Calculated properties

At the r²SCAN+rVV10 level, LuTlGeS₃ in #11 shows an electron density-of-states effective mass of 1.5 m_0, a N_C (300 K) of 4.6e+19 cm^-3, a splitting between the lowest and second-lowest conduction bands of 0.60 eV, a hole effective mass of 0.51 m_0, a hole density-of-states effective mass of 0.86 m_0 and a valence-band effective DOS at room temperature of 2e+19 cm^-3.
At the r²SCAN+rVV10 level, C₁₄H₁₅NO₂S in #2 shows an electron density-of-states effective mass of 8.3 m_0, a N_C (300 K) of 6.1e+20 cm^-3, a splitting between the lowest and second-lowest conduction bands of 0.01 eV, a hole effective mass of 9.7 m_0, a hole density-of-states effective mass of 12 m_0 and a valence-band effective DOS at room temperature of 1.1e+21 cm^-3.
At the r²SCAN+U level, AlMnCoO₄ in #91 shows an electron density-of-states effective mass of 1.7 m_0, a N_C (300 K) of 5.6e+19 cm^-3, an energy difference from the first conduction band to the next with the same spin of 0.00 eV, an energy separation to the opposite-spin conduction band minimum of 2.06 eV, a hole effective mass of 3.4 m_0 and a hole density-of-states effective mass of 2.4 m_0.
At the r²SCAN+rVV10 level, chalcopyrite CdSiSb₂ shows an electron density-of-states effective mass of 0.057 m_0, a N_C (300 K) of 3.4e+17 cm^-3, a splitting between the lowest and second-lowest conduction bands of 0.38 eV, a hole effective mass of 0.22 m_0, a hole density-of-states effective mass of 0.24 m_0 and a valence-band effective DOS at room temperature of 3e+18 cm^-3.
At the r2SCAN meta-GGA level, Np₃SrRb₄O₁₂ in #229 shows an electron density-of-states effective mass of 6.0 m_0, a N_C (300 K) of 3.7e+20 cm^-3, an energy difference from the first conduction band to the next with the same spin of 0.00 eV, a hole density-of-states effective mass of 47 m_0, a valence-band effective DOS at room temperature of 8.2e+21 cm^-3 and an energy separation to the next valence band of the same spin of 0.00 eV.
According to r²SCAN+U, WScBa₂O₆ in #166 has an electron density-of-states effective mass of 1.3 m_0, a N_C (300 K) of 3.8e+19 cm^-3, an energy difference from the first conduction band to the next with the same spin of 0.00 eV, a hole effective mass of 2.6 m_0, a hole density-of-states effective mass of 5.3 m_0 and a valence-band effective DOS at room temperature of 3.1e+20 cm^-3.
According to r²SCAN+rVV10, C5H6ClN3O in P21/c has an electron density-of-states effective mass of 9.0 m_0, a N_C (300 K) of 6.7e+20 cm^-3, a splitting between the lowest and second-lowest conduction bands of 0.00 eV, a hole effective mass of 7.4 m_0, a hole density-of-states effective mass of 7.2 m_0 and a valence-band effective DOS at room temperature of 4.8e+20 cm^-3.
At the r2SCAN meta-GGA level, MgLiRbS₂ in #119 shows an electron density-of-states effective mass of 0.31 m_0, a N_C (300 K) of 4.4e+18 cm^-3, a splitting between the lowest and second-lowest conduction bands of 0.86 eV, a hole effective mass of 1.5 m_0, a hole density-of-states effective mass of 3.7 m_0 and a valence-band effective DOS at room temperature of 1.8e+20 cm^-3.